Computed values

## methylated a-SiO<sub>2</sub> (SiOCH model) with 2.8 Si-CH<sub>3</sub> and 1.4 OH per nm², reaction O-H* + Ru(acac)2(CO)2 → O-Ru(acac)(CO)2* + Hacac (Ru(acac)2(CO)2 = bis(acetylacetonato)dicarbonylruthenium) at a full inhibitor layer of bis(dimethylamino)dimethylsilane (bound by SiMe2(NMe2)2 + H* → SiC4H12N* + C2H7N; 0.7 per nm²), 10 Pa gas pressure, 1.45 nm² cell
transition-state theory on optB88-vdW//r2SCAN+rVV10 results
remark: not checked against measurements; one patch of a glass that a learned potential made; the slab may have a lower form; with estimated vibrations
−k<sub>B</sub> d ln k<sub>des</sub>/d(1/T) of the gaseous product at 250 °C: 1.30 eV
log10 k in s⁻¹ for the product desorption step at 250 °C: 6.3